1. α-cristobalite SiO2(101) with 4.9 single silanols per nm², band of the Si-O stretch of OH bonded to Si (the lower in wavenumber of 2 such; 2 modes per cell) at the reacting site after the step O-Ru(C5H5)* + HCOOH → O-Ru(O2CH)* + CpH (earlier: RuCp2 binds at O-H and loses Cp as CpH), 1.6 nm² cell: r2SCAN+rVV10 (remark: not checked against measurements; the product may have lower forms) IR intensity per cell with the field normal to the surface 44 km/mol